Simulation summary

underdense amorphous InGaZnO4 of density 5.53 g/cm³, Ga atom (bonded to 4 O; 2.84 Å from the defect) at interstitial H (charge +1; as a hydroxyl; nearest metals Ga at 2.4 Å, Ga at 2.5 Å, In at 2.7 Å, Ga at 2.8 Å and In at 3.5 Å) / DFT-r2SCAN (remark: such values missed their lab check; a learned potential made the glass) / nuclear quadrupole coupling constant C_Q of ⁷¹Ga -18.0 MHz / electric field gradient asymmetry parameter 0.60